DFT results

- Y11Pd4Al9 (space group Cmmm): r²SCAN G 40 GPa, Young's modulus 102 GPa